crystal  symmetry  case  method  remark  result
cubic Y2O3  Ia-3  F on O's site next to Hf on Y's site, in its lowest form at each charge  DFT-HSE06  not checked against measurements  lowest principal value of the force dipole tensor at defect charge q = 0 (positive when it dilates the crystal) -4.4 eV; intermediate eigenvalue of the elastic dipole tensor in charge state 0 (positive for lattice expansion) -1.3 eV; maximum eigenvalue of the elastic dipole tensor Pij for q = 0 (positive = expansive) -0.6 eV
monoclinic HfO2  P2_1/c, no. 14  Nb–Y defect pair (Nb_Hf–Y_Hf), lowest-energy structure taken separately for each charge  DD-r²SCAN  not checked against measurements  lowest principal value of the force dipole tensor at defect charge q = 0 (positive when it dilates the crystal) 2.0 eV; intermediate eigenvalue of the elastic dipole tensor in charge state 0 (positive for lattice expansion) 3.9 eV; maximum eigenvalue of the elastic dipole tensor Pij for q = 0 (positive = expansive) 7.3 eV
4H-SiC  -  Be–Sc defect pair (Be_Si–Sc_Si), lowest-energy structure taken separately for each charge  DFT-r2SCAN  not checked against measurements  algebraically smallest eigenvalue of Pij, the elastic dipole tensor, in the -2 charge state with EF at the valence-band edge (positive if the crystal expands) 8.1 eV; intermediate principal double-force moment of the defect (elastic dipole, positive = expansive), charge -2, Fermi level at the top of the valence band 12.3 eV; P1 in the -2 charge state for EF = Ev (elastic dipole principal values ordered P1 ≥ P2 ≥ P3, positive for dilatation of the crystal) 12.8 eV
β-Ga2O3  -  N–S defect pair (N_O–S_O), lowest-energy structure taken separately for each charge  DFT-HSE06  not checked against measurements  algebraically smallest eigenvalue of Pij, the elastic dipole tensor, in the +3 charge state with EF at the valence-band edge (positive if the crystal expands) 6.7 eV; intermediate principal double-force moment of the defect (elastic dipole, positive = expansive), charge +3, Fermi level at the top of the valence band 16.4 eV; P1 in the +3 charge state for EF = Ev (elastic dipole principal values ordered P1 ≥ P2 ≥ P3, positive for dilatation of the crystal) 30.1 eV
CuAu-type In0.5Ga0.5As  -  Te–vacancy defect pair (Te_As–V_In), alloy with ordered site occupancies, energetically preferred defect structure taken separately for each charge  DD-r²SCAN  the spin is unsure; not checked against measurements  lowest principal value of the force dipole tensor at defect charge q = 0 (positive when it dilates the crystal) -7.4 eV; intermediate eigenvalue of the elastic dipole tensor in charge state 0 (positive for lattice expansion) -5.9 eV; maximum eigenvalue of the elastic dipole tensor Pij for q = 0 (positive = expansive) -0.4 eV
wurtzite GaN  -  Fe–Be defect pair (Fe_Ga–Be_i), lowest-energy structure taken separately for each charge  DD-r²SCAN  not checked against measurements  algebraically smallest eigenvalue of Pij, the elastic dipole tensor, in the +2 charge state with EF at the valence-band edge (positive if the crystal expands) 9.5 eV; intermediate principal double-force moment of the defect (elastic dipole, positive = expansive), charge +2, Fermi level at the top of the valence band 10.0 eV; P1 in the +2 charge state for EF = Ev (elastic dipole principal values ordered P1 ≥ P2 ≥ P3, positive for dilatation of the crystal) 11.4 eV
sinoite (Si2N2O)  -  N–O defect pair (N_O–O_N), lowest-energy structure taken separately for each charge  DD-r²SCAN  the supercell may bias an open shell's anisotropy; not checked against measurements  algebraically smallest eigenvalue of Pij, the elastic dipole tensor, in the +1 charge state with EF at the valence-band edge (positive if the crystal expands) -4.4 eV; intermediate principal double-force moment of the defect (elastic dipole, positive = expansive), charge +1, Fermi level at the top of the valence band -2.1 eV; P1 in the +1 charge state for EF = Ev (elastic dipole principal values ordered P1 ≥ P2 ≥ P3, positive for dilatation of the crystal) 1.9 eV
HfSiO4  I4_1/amd, no. 141  Y–Y defect pair (Y_Hf–Y_Hf), lowest-energy structure taken separately for each charge  DD-r²SCAN  the supercell may bias an open shell's anisotropy; not checked against measurements  algebraically smallest eigenvalue of Pij, the elastic dipole tensor, in the -1 charge state with EF at the valence-band edge (positive if the crystal expands) 26.5 eV; intermediate principal double-force moment of the defect (elastic dipole, positive = expansive), charge -1, Fermi level at the top of the valence band 28.4 eV; P1 in the -1 charge state for EF = Ev (elastic dipole principal values ordered P1 ≥ P2 ≥ P3, positive for dilatation of the crystal) 30.9 eV
cubic BAs  F-43m, no. 216  Be–vacancy defect pair (Be_B–V_As), lowest-energy structure taken separately for each charge  DFT-r2SCAN  not checked against measurements  lowest principal value of the force dipole tensor at defect charge q = 0 (positive when it dilates the crystal) -6.8 eV; intermediate eigenvalue of the elastic dipole tensor in charge state 0 (positive for lattice expansion) 0.7 eV; maximum eigenvalue of the elastic dipole tensor Pij for q = 0 (positive = expansive) 0.7 eV
sapphire (Al2O3)  -  Cl–Ga defect pair (Cl_O–Ga_Al), lowest-energy structure taken separately for each charge  DD-r²SCAN  not checked against measurements  algebraically smallest eigenvalue of Pij, the elastic dipole tensor, in the +1 charge state with EF at the valence-band edge (positive if the crystal expands) 15.8 eV; intermediate principal double-force moment of the defect (elastic dipole, positive = expansive), charge +1, Fermi level at the top of the valence band 21.8 eV; P1 in the +1 charge state for EF = Ev (elastic dipole principal values ordered P1 ≥ P2 ≥ P3, positive for dilatation of the crystal) 34.1 eV
cubic Sc2O3  Ia-3, no. 206  interstitial Al atom (Al_i), at the energy minimum of the migration path  DFT-HSE06  a rival form or path lies close; not checked against measurements  algebraically smallest eigenvalue of Pij, the elastic dipole tensor, in the +3 charge state with EF at the valence-band edge (positive if the crystal expands) 16.8 eV; intermediate principal double-force moment of the defect (elastic dipole, positive = expansive), charge +3, Fermi level at the top of the valence band 17.9 eV; P1 in the +3 charge state for EF = Ev (elastic dipole principal values ordered P1 ≥ P2 ≥ P3, positive for dilatation of the crystal) 21.1 eV
diamond cubic Si  -  S–vacancy defect pair (S_Si–V_Si), lowest-energy structure taken separately for each charge  DD-r²SCAN  the spin is unsure  lowest principal value of the force dipole tensor at defect charge q = 0 (positive when it dilates the crystal) -29.2 eV; intermediate eigenvalue of the elastic dipole tensor in charge state 0 (positive for lattice expansion) -9.7 eV; maximum eigenvalue of the elastic dipole tensor Pij for q = 0 (positive = expansive) -2.0 eV
α-quartz GeO2  P3121  Al on Ge's site next to Y on Ge's site, in its lowest form at each charge  DD-r²SCAN  not checked against measurements  lowest principal value of the force dipole tensor at defect charge q = 0 (positive when it dilates the crystal) -12.3 eV; intermediate eigenvalue of the elastic dipole tensor in charge state 0 (positive for lattice expansion) 7.4 eV; maximum eigenvalue of the elastic dipole tensor Pij for q = 0 (positive = expansive) 12.3 eV
C  Fd-3m, no. 227  Mg–Si defect pair (Mg_C–Si_C), lowest-energy structure taken separately for each charge  DFT-HSE06  -  algebraically smallest eigenvalue of Pij, the elastic dipole tensor, in the +1 charge state with EF at the valence-band edge (positive if the crystal expands) 14.6 eV; intermediate principal double-force moment of the defect (elastic dipole, positive = expansive), charge +1, Fermi level at the top of the valence band 60.6 eV; P1 in the +1 charge state for EF = Ev (elastic dipole principal values ordered P1 ≥ P2 ≥ P3, positive for dilatation of the crystal) 62.9 eV
rhombohedral LaAlO3  R-3c  interstitial Br, in the lowest form on its migration path  DFT-r2SCAN  rough, as the host's stress is far from linear; a rival form or path lies close; depends on the cell's size; not checked against measurements  algebraically smallest eigenvalue of Pij, the elastic dipole tensor, in the +1 charge state with EF at the valence-band edge (positive if the crystal expands) 32.6 eV; intermediate principal double-force moment of the defect (elastic dipole, positive = expansive), charge +1, Fermi level at the top of the valence band 38.6 eV; P1 in the +1 charge state for EF = Ev (elastic dipole principal values ordered P1 ≥ P2 ≥ P3, positive for dilatation of the crystal) 55.0 eV
α-quartz SiO2  P3221  Mg on Si's site next to Mg on Si's site, in its lowest form at each charge  DFT-HSE06  not checked against measurements  algebraically smallest eigenvalue of Pij, the elastic dipole tensor, in the -2 charge state with EF at the valence-band edge (positive if the crystal expands) -5.2 eV; intermediate principal double-force moment of the defect (elastic dipole, positive = expansive), charge -2, Fermi level at the top of the valence band 6.1 eV; P1 in the -2 charge state for EF = Ev (elastic dipole principal values ordered P1 ≥ P2 ≥ P3, positive for dilatation of the crystal) 16.6 eV
wurtzite AlN  P6_3mc, no. 186  Hf–vacancy defect pair (Hf_Al–V_N), lowest-energy structure taken separately for each charge  DFT-r2SCAN  not checked against measurements  algebraically smallest eigenvalue of Pij, the elastic dipole tensor, in the -1 charge state with EF at the valence-band edge (positive if the crystal expands) 1.8 eV; intermediate principal double-force moment of the defect (elastic dipole, positive = expansive), charge -1, Fermi level at the top of the valence band 11.1 eV; P1 in the -1 charge state for EF = Ev (elastic dipole principal values ordered P1 ≥ P2 ≥ P3, positive for dilatation of the crystal) 15.1 eV
wurtzite ZnO  P6_3mc, no. 186  Au dopant on a Zn site (Au_Zn), lowest-energy structure taken separately for each charge  DFT-r2SCAN  not checked against measurements  algebraically smallest eigenvalue of Pij, the elastic dipole tensor, in the +1 charge state with EF at the valence-band edge (positive if the crystal expands) 5.5 eV; intermediate principal double-force moment of the defect (elastic dipole, positive = expansive), charge +1, Fermi level at the top of the valence band 11.2 eV; P1 in the +1 charge state for EF = Ev (elastic dipole principal values ordered P1 ≥ P2 ≥ P3, positive for dilatation of the crystal) 18.0 eV
monoclinic ZrO2  -  Nb–Sr defect pair (Nb_Zr–Sr_Zr), lowest-energy structure taken separately for each charge  DD-r²SCAN  not checked against measurements  algebraically smallest eigenvalue of Pij, the elastic dipole tensor, in the -1 charge state with EF at the valence-band edge (positive if the crystal expands) 7.4 eV; intermediate principal double-force moment of the defect (elastic dipole, positive = expansive), charge -1, Fermi level at the top of the valence band 10.4 eV; P1 in the -1 charge state for EF = Ev (elastic dipole principal values ordered P1 ≥ P2 ≥ P3, positive for dilatation of the crystal) 17.8 eV
ordered Hf0.5Zr0.5O2  Pc, no. 7  La–Y defect pair (La_Hf–Y_Zr), alloy with ordered site occupancies, energetically preferred defect structure taken separately for each charge  DD-r²SCAN  the pair may not be bound; not checked against measurements  algebraically smallest eigenvalue of Pij, the elastic dipole tensor, in the -2 charge state with EF at the valence-band edge (positive if the crystal expands) 24.0 eV; intermediate principal double-force moment of the defect (elastic dipole, positive = expansive), charge -2, Fermi level at the top of the valence band 30.3 eV; P1 in the -2 charge state for EF = Ev (elastic dipole principal values ordered P1 ≥ P2 ≥ P3, positive for dilatation of the crystal) 41.0 eV